Simulation summary

BaCd2O3 (#59); r2SCAN; mean net atomic charge of Ba from Bader analysis: 1.55 e; mean net atomic charge of Cd from Bader analysis: 1.18 e; mean net atomic charge of O from Bader analysis: -1.30 e
Pt2IrTe6 (#12); r2SCAN+rVV10; mean net atomic charge of Pt from Bader analysis: -0.45 e; mean net atomic charge of Ir from Bader analysis: -0.37 e; mean net atomic charge of Te from Bader analysis: 0.21 e
Y2IrZn (#225); r2SCAN; mean net atomic charge of Y from Bader analysis: 1.60 e; mean net atomic charge of Ir from Bader analysis: -2.38 e; mean net atomic charge of Zn from Bader analysis: -0.83 e
Rb2PtI4Br2 (#139); r2SCAN+rVV10; mean net atomic charge of Rb from Bader analysis: 0.85 e; mean net atomic charge of Pt from Bader analysis: 0.32 e; mean net atomic charge of I from Bader analysis: -0.29 e; mean net atomic charge of Br from Bader analysis: -0.43 e
La4CuIn (#15); r2SCAN; mean net atomic charge of La from Bader analysis: 0.71 e; mean net atomic charge of Cu from Bader analysis: -1.20 e; mean net atomic charge of In from Bader analysis: -1.64 e
K3Sc2HfTe6 (#12); r2SCAN+rVV10; mean net atomic charge of K from Bader analysis: 0.77 e; mean net atomic charge of Sc from Bader analysis: 1.67 e; mean net atomic charge of Hf from Bader analysis: 1.83 e; mean net atomic charge of Te from Bader analysis: -1.25 e
Hf2NbRu3 (#123); r2SCAN; mean net atomic charge of Hf from Bader analysis: 1.57 e; mean net atomic charge of Nb from Bader analysis: 1.13 e; mean net atomic charge of Ru from Bader analysis: -1.42 e
PbAt4O12 (P-1); r2SCAN; mean net atomic charge of Pb from Bader analysis: 2.24 e; mean net atomic charge of At from Bader analysis: 2.77 e; mean net atomic charge of O from Bader analysis: -1.11 e
C5H9ErN2O8 (#20); r2SCAN+rVV10; mean net atomic charge of N from Bader analysis: -1.35 e; mean net atomic charge of H from Bader analysis: 0.28 e; mean net atomic charge of Er from Bader analysis: 2.34 e; mean net atomic charge of C from Bader analysis: 1.64 e; mean net atomic charge of O from Bader analysis: -1.29 e
Ca2PtPuO6 (#12); r2SCAN+U; mean net atomic charge of Ca from Bader analysis: 1.61 e; mean net atomic charge of Pt from Bader analysis: 0.92 e; mean net atomic charge of Pu from Bader analysis: 2.61 e; mean net atomic charge of O from Bader analysis: -1.12 e
Sr2AgSi3 (#69); r2SCAN; mean net atomic charge of Sr from Bader analysis: 1.39 e; mean net atomic charge of Ag from Bader analysis: -0.69 e; mean net atomic charge of Si from Bader analysis: -0.70 e
Mn3NiAl4 (#123); r2SCAN; mean net atomic charge of Mn from Bader analysis: -0.53 e; mean net atomic charge of Ni from Bader analysis: -2.00 e; mean net atomic charge of Al from Bader analysis: 0.90 e